Computed values

reaction Ru(tmm)* + O* → Ru(CH2C(CH)CH2)* + OH* on Ru(10-15), tmm: trimethylenemethane by rev-vdW-DF2 (remark: this method puts whole depositions too far uphill) -> ΔE_rxn (species adsorbed separately) 0.21 eV